Calculated properties

1. bare Mo(110), Cl atom (bonded to Al) of intact adsorbed AlCl3, coverage 0.89 per nm²: r2SCAN ΔSCF on r2SCAN+rVV10 geometries (remark: its lab check passed, but had no case like this; at best metastable, as a reacted form is lower; a charge-transfer final state, so the main line may lie higher) chlorine 2p3/2 electron binding energy below the Fermi level after calibration against a single experimental peak 198.67 eV
2. Ru(0001), with a quarter layer of O in hcp hollows (2×2), Cl atom (in ClMoO2; bonded to Mo, and to Ru of the surface) of the adsorbed product of the step MoO2Cl2 → MoO2Cl* + Cl*, coverage 0.99 per nm²: r2SCAN ΔSCF on r2SCAN+rVV10 geometries (remark: its lab check passed, but had no case like this; the product may have lower forms) chlorine 2p3/2 electron binding energy below the Fermi level after calibration against a single experimental peak 198.81 eV
3. amorphous Al2O3 with 7.2 OH per nm², Cl atom (bonded to Al; accepting an H bond from O; one of 3 alike) of intact adsorbed AlCl3, coverage 0.90 per nm²: HSE06 ΔSCF on r2SCAN+rVV10 geometries (remark: its lab check passed, but had no case like this; one small patch, and a learned potential made the glass; the surface is metastable, as it has a lower form; a bond of the surface opens) Cl 2p3/2 XPS peak position on a binding-energy scale zeroed at the adsorbate-free surface's vacuum level and calibrated with one measured line 204.23 eV
4. Ir(111) with one fcc-bound O atom per four top-layer Ir atoms (2×2 periodicity), Cl atom (in Cl4Ta; bonded to Ta, and to Ir of the surface; Cl-Ta 2.56 Å, Cl-surface Ir 2.40 Å; one of 2 alike) of reacted TaCl5 (split into Cl4Ta (on Ir and O) and Cl (on Ir)), θ = 0.98 nm⁻²: RPBE ΔSCF on r2SCAN+rVV10 geometries (remark: its lab check passed, but had no case like this; other products may be lower) chlorine 2p3/2 electron binding energy below the Fermi level after calibration against a single experimental peak 198.13 eV
5. hydroxylated β-Ga2O3(010) at a terminal OH coverage of 5.8 nm⁻² and a bridging OH coverage of 5.8 nm⁻², Cl atom (in Cl3Hf; bonded to Hf; one of 2 alike) of the adsorbed product of the step O-H* + HfCl4 → O-HfCl3* + HCl, θ = 0.73 nm⁻²: PBEsol ΔSCF on r2SCAN+rVV10 geometries (remark: its lab check passed, but had no case like this; the product may have lower forms) Cl 2p3/2 XPS peak position on a binding-energy scale zeroed at the adsorbate-free surface's vacuum level and calibrated with one measured line 203.75 eV
6. bare amorphous InGaZnO4, Cl atom (in BCl2; bonded to B, and to Zn of the surface) of reacted BCl3 (split into BCl2 (on O and Zn) and Cl (on Ga)), coverage 0.86 per nm²: PBEsol ΔSCF on r2SCAN+rVV10 geometries (remark: its lab check passed, but had no case like this; one small patch, and a learned potential made the glass; other products may be lower) Cl 2p3/2 XPS peak position on a binding-energy scale zeroed at the adsorbate-free surface's vacuum level and calibrated with one measured line 205.93 eV
7. α-cristobalite SiO2(101) with 4.9 single silanols per nm², Cl atom (in Cl3HHfInO2; bonded to Hf; accepting 2 H bonds from O) of the adsorbed product of the step In-O-H* + HfCl4 → In-O-HfCl3* + HCl (earlier: InMe3 binds at O-H and loses Me as CH4, then H2O replaces the grafted group's Me with OH, releasing CH4 (twice)), coverage 0.61 per nm²: PBEsol ΔSCF on r2SCAN+rVV10 geometries (remark: its lab check passed, but had no case like this; the product may have lower forms) Cl 2p3/2 XPS peak position on a binding-energy scale zeroed at the adsorbate-free surface's vacuum level and calibrated with one measured line 204.95 eV
8. bare NiSi (010) substrate (Pnma axes, b < a, c), Cl atom (bonded to Si of the surface; one of 2 alike) of reacted Cl2 (split into 2 × Cl (on Si)), θ = 0.89 nm⁻²: r2SCAN ΔSCF on r2SCAN+rVV10 geometries (remark: its lab check passed, but had no case like this; the thin slab distorts; the surface is metastable, as it has a lower form; other products may be lower) chlorine 2p3/2 electron binding energy below the Fermi level after calibration against a single experimental peak 198.61 eV
9. OH- and H-passivated Si(100)-2×1 (one of each per dimer, OH lining one side of the row and H the other), Cl atom (bonded to Ta; one of 5 alike) of intact adsorbed TaCl5, θ = 0.85 nm⁻²: r2SCAN ΔSCF on r2SCAN+rVV10 geometries (remark: its lab check passed, but had no case like this) Cl 2p3/2 XPS peak position on a binding-energy scale zeroed at the adsorbate-free surface's vacuum level and calibrated with one measured line 203.44 eV
10. clean (0001) surface of cobalt, Cl atom (bonded to 3 Co of the surface; one of 2 alike) of the adsorbed product of the step MoCl4* → MoCl3* + Cl* (earlier: MoCl5 dissociates at its bond to Cl), θ = 1.19 nm⁻²: r2SCAN ΔSCF on r2SCAN+rVV10 geometries (remark: its lab check passed, but had no case like this; the product may have lower forms) chlorine 2p3/2 electron binding energy below the Fermi level after calibration against a single experimental peak 198.53 eV
11. hydroxylated m-HfO2(-111) slab with 2.3 singly coordinated and 2.3 bridge-bonded OH groups per nm² of surface, Cl atom (bonded to Hf of the surface) of reacted SOCl2 (split into ClOS (on Hf and O) and Cl (on Hf)), θ = 0.76 nm⁻²: PBEsol ΔSCF on r2SCAN+rVV10 geometries (remark: its lab check passed, but had no case like this; other products may be lower) Cl 2p3/2 XPS peak position on a binding-energy scale zeroed at the adsorbate-free surface's vacuum level and calibrated with one measured line 203.26 eV
12. bare anatase TiO2(101), Cl atom (in ClMoO2; bonded to Mo, and to Ti of the surface) of the adsorbed product of the step MoO2Cl2 → MoO2Cl* + Cl*, coverage 0.86 per nm²: r2SCAN ΔSCF on r2SCAN+rVV10 geometries (remark: its lab check passed, but had no case like this; the product may have lower forms) Cl 2p3/2 XPS peak position on a binding-energy scale zeroed at the adsorbate-free surface's vacuum level and calibrated with one measured line 205.14 eV
13. clean (111) surface of rhodium, Cl atom (bonded to Ti, and to 2 Rh of the surface; one of 2 alike) of intact adsorbed TiCl4, θ = 1.01 nm⁻²: PBEsol ΔSCF on r2SCAN+rVV10 geometries (remark: its lab check passed, but had no case like this) chlorine 2p3/2 electron binding energy below the Fermi level after calibration against a single experimental peak 198.76 eV
14. clean RuAl(110), Cl atom (bonded to Al and 2 Ru of the surface) of reacted HCl (split into Cl (on Al and Ru) and H (on Ru)), θ = 1.00 nm⁻²: RPBE ΔSCF on r2SCAN+rVV10 geometries (remark: its lab check passed, but had no case like this; other products may be lower) chlorine 2p3/2 electron binding energy below the Fermi level after calibration against a single experimental peak 198.84 eV
15. bare NiAl(110), Cl atom (in Cl2Ga; bonded to Ga, and to Al of the surface) of reacted GaCl3 (split into Cl2Ga (on Al and Ni) and Cl (on Al and Ni)), coverage 1.08 per nm²: RPBE ΔSCF on r2SCAN+rVV10 geometries (remark: its lab check passed, but had no case like this; other products may be lower) chlorine 2p3/2 electron binding energy below the Fermi level after calibration against a single experimental peak 198.64 eV
16. clean (111) surface of copper, Cl atom (bonded to B, and to Cu of the surface; one of 3 alike) of intact adsorbed BCl3, θ = 1.14 nm⁻²: RPBE ΔSCF on r2SCAN+rVV10 geometries (remark: its lab check passed, but had no case like this) chlorine 2p3/2 electron binding energy below the Fermi level after calibration against a single experimental peak 199.18 eV
17. clean MgO(100), Cl atom (bonded to Si, and to Mg of the surface; one of 2 alike) of intact adsorbed SiH2Cl2, θ = 0.71 nm⁻²: r2SCAN ΔSCF on r2SCAN+rVV10 geometries (remark: its lab check passed, but had no case like this; a bond of the surface opens) Cl 2p3/2 XPS peak position on a binding-energy scale zeroed at the adsorbate-free surface's vacuum level and calibrated with one measured line 203.02 eV
18. bare (0001)-oriented β-Si3N4 surface, Cl atom (bonded to Si of the surface) of reacted BCl3 (split into BCl2 (on N and Si) and Cl (on Si)), θ = 0.67 nm⁻²: r2SCAN ΔSCF on r2SCAN+rVV10 geometries (remark: its lab check passed, but had no case like this; the surface is metastable, as it has a lower form; other products may be lower) Cl 2p3/2 XPS peak position on a binding-energy scale zeroed at the adsorbate-free surface's vacuum level and calibrated with one measured line 205.19 eV
19. clean C54-TiSi2(001) slab, Cl atom (bonded to Si; Cl-Si 2.05 Å; one of 2 alike) of intact adsorbed Si2Cl6, θ = 0.64 nm⁻²: PBEsol ΔSCF on r2SCAN+rVV10 geometries (remark: its lab check passed, but had no case like this; the thin slab distorts; the surface is metastable, as it has a lower form; partly dissociated, with a bond stretched by over 18%; at best metastable, as a reacted form is lower; a bond of the surface opens; a charge-transfer final state, so the main line may lie higher) chlorine 2p3/2 electron binding energy below the Fermi level after calibration against a single experimental peak 199.81 eV
20. clean (110) surface of tungsten, Cl atom (bonded to Hf) of intact adsorbed HfCl4, θ = 0.88 nm⁻²: RPBE ΔSCF on r2SCAN+rVV10 geometries (remark: its lab check passed, but had no case like this; a charge-transfer final state, so the main line may lie higher) chlorine 2p3/2 electron binding energy below the Fermi level after calibration against a single experimental peak 198.31 eV